Computed values

Task: estimate the LC-ωPBE-D3(BJ)/SMD//B3LYP-D4 result for the aqueous oxidation of the Si-Sb bond of SiH2(OH)-SbH2 (a cluster model of antimony-doped silicon) by HO2⁻ (1 M etchant, +3 explicit H2O, multi-step oxidation) (remark: this method missed its lab check).
Answer: Gibbs free energy barrier at 25 °C (largest rise from the reactants or any preceding minimum, including off-path minima) 61.3 kJ mol⁻¹ and log10 of the Eyring rate constant per bond (s⁻¹) at 25 °C and 1 M etchant 2.0

Task: estimate the scalar-relativistic r²SCAN result for a single gas-phase pair of neutral Lu and Pb atoms (best candidate found for the electronic ground state).
Answer: excitation energy from the lowest to the next electron configuration found at 0.45 Å 0.10 eV, excitation energy from the lowest to the next electron configuration found at 0.6 Å 0.64 eV, excitation energy from the lowest to the next electron configuration found at 0.7 Å 0.04 eV, excitation energy from the lowest to the next electron configuration found at 0.8 Å 0.03 eV, excitation energy from the lowest to the next electron configuration found at 0.9 Å 0.12 eV and excitation energy from the lowest to the next electron configuration found at 1 Å 0.25 eV

Task: estimate the G0W0@ωB97X-D3(BJ)//ωB97X-D3(BJ) result for gaseous SiMe2Cl2 (name: dichlorodimethylsilane).
Answer: binding energy of the occupied level numbered 1 from the HOMO, degenerate sets counted once 11.2 eV, binding energy of the occupied level numbered 2 from the HOMO, degenerate sets counted once 11.6 eV, binding energy of the occupied level numbered 3 from the HOMO, degenerate sets counted once 12.0 eV, binding energy of the occupied level numbered 4 from the HOMO, degenerate sets counted once 13.0 eV, binding energy of the occupied level numbered 5 from the HOMO, degenerate sets counted once 13.5 eV and binding energy of the occupied level numbered 6 from the HOMO, degenerate sets counted once 14.7 eV

Q: What does DFT-PBEsol give for the band of the rock of CH3 bonded to O (mixed with the O-C stretch of CH3 bonded to O; 7 modes per cell) at the reacting site after the step Si-H* + Hf(OMe)4 → Si-Hf(OMe)3* + MeOH on Si(100)-(2×1), with one H on each dimer atom (1.2 nm² cell) (remark: not checked against measurements; the product may have lower forms; rough, from few k-points)?
A: The IR intensity per cell summed over both in-plane directions is 660 km/mol.

Q: What does HSE06 on r²SCAN geometries give for a Zn atom (bonded to 4 O; 2.62 Å from the defect) at interstitial H (charge -1; as a hydroxyl; nearest metals Zn at 2.6 Å, Zn at 2.6 Å, Zn at 2.6 Å, Ga at 2.7 Å and Zn at 2.7 Å) in amorphous phase of In-Ga-Zn-O with 1:3:6 cation stoichiometry (remark: such values missed their lab check; a learned potential made the glass; metals trap two of the electrons, and in HSE06 such forms are almost never as stable as charge +1; includes a lasting rearrangement of the glass)?
A: The zinc-67 quadrupolar coupling C_Q is -24.8 MHz.

Q: What does rev-vdW-DF2 give for H2 adsorbed on Mo(321) precovered with 2.4 (Cp) per nm² (1.67 nm² cell) (remark: the layer has a lower arrangement that the search missed)?
A: The shortest interfacial H–Mo bond, adsorbate H to surface Mo is 1.89 Å and the r(H–H) within the adsorbate is 0.90 Å.

Q: What does rev-vdW-DF2 give for the N in-diffusion saddle point for the mixed Al–Ru termination of RuAl(110) (N at 1.3 at./nm², between its strongest binding sites on the surface and within 2.15 Å below it)?
A: The N z-coordinate relative to the top atoms of the clean slab (positive towards vacuum) is 0.08 Å, the distance from the nitrogen atom to its nearest aluminum neighbor is 1.82 Å, the distance from the nitrogen atom to its nearest ruthenium neighbor is 1.86 Å and the Bader charge on N is -1.31 e.

Task: estimate the r²SCAN+rVV10 result for Br/ZrN(100) with 7.2 Br atoms nm⁻² adsorbed on the originally clean surface (surface area of 0.84 nm² per cell).
Answer: mean Bader charge per added bromine atom bonded to 2 Zr -0.61 e and mean Br-Zr bond length for added Br bonded to 2 Zr 2.810 Å

Task: estimate the DFT-PBEsol result for the band of the Mo-Cl stretch of Cl bonded to Mo (one mode per cell) at the reacting site after the step MoO2Cl2 → MoO2Cl* + Cl* on pristine InP(110) (in-plane cell area of 1.5 nm²) (remark: not checked against measurements; the product may have lower forms; rough, from few k-points).
Answer: IR intensity per cell summed over both in-plane directions 4.7 km/mol

Q: What does DFT-PBEsol give for the band of the rock of CH3 bonded to Si (the 3rd highest in wavenumber of 3 such; one mode per cell) at the reacting site after the step Ge-H* + SiMe3(NMe2) → Ge-SiMe3* + HNMe2 on Ge(100)-(2×1), with one H on each dimer atom (1.3 nm² cell) (remark: not checked against measurements; the product may have lower forms)?
A: The out-of-plane IR intensity per cell is 0.0 km/mol.

Q: What does DD-PBE0 on HSE06 geometries give for substitutional gallium on the zirconium site next to substitutional nitrogen on the oxygen site in monoclinic ZrO2 [P21/c] (charge +3, spin 1/2, on the O site with 3 Zr at a mean 2.09 Å, about C1 symmetry, nucleus: O with 1 N at 1.35 Å and 2 Zr at 2.19 to 2.31 Å, 1.35 Å from the atom with the most spin)?
A: The isotropic hyperfine interaction with the oxygen-17 nucleus is -10.8 MHz, the axial component of the ¹⁷O hyperfine tensor, (A∥ − A_iso)/2 is -22.1 MHz, the ¹⁷O quadrupole coupling constant is -12.7 MHz and the Voronoi atomic spin population ρ is 0.119 electrons.

Task: estimate the PBEsol on HSE06 geometries result for substitutional silicon on the hafnium site next to a vacancy on the oxygen sublattice in ferroelectric orthorhombic HfO2 (charge -1, spin 1/2, on the O site with 3 Hf at a mean 2.10 Å, about C1 symmetry, nucleus: Hf with 7 O at 2.07 to 2.26 Å, 3.15 Å from the atom with the most spin) (remark: the electron may be partly the host's own; the isotropic part lacks core polarization).
Answer: isotropic hyperfine coupling constant of ¹⁷⁷Hf 1.93 MHz and ¹⁷⁷Hf anisotropic hyperfine parameter b (A∥ = a + 2b) 2.60 MHz